Calculated properties

HSE06 run on Si2N2O [No. 36], (O_N + B_Si) complex (remark: some electrons of O_N(-3) may be the host's own) finished: binding energy of the complex for Fermi level at the conduction band minimum (> 0 is attractive) = -1.14 eV
r²SCAN run on (010)-oriented CePt surface [No. 63], top layer Ce, then Pt finished: γ_surf = 0.87 J/m^2
r2SCAN+rVV10 with HSE06 band edges run on MoTe2 [No. 187], point defect Mo_i, defect formation energy minimized over growth conditions finished: E_f(q = 0, EF = E_VBM) = 4.73 eV, E_f(q = -1, EF = E_VBM) = 6.13 eV
r²SCAN run on (001)-oriented La3Y13O24 surface [No. 5], top layer YO2, then Y2O, YO2 and O, from the bulk band edges finished: CBM depth below vacuum = 0.95 eV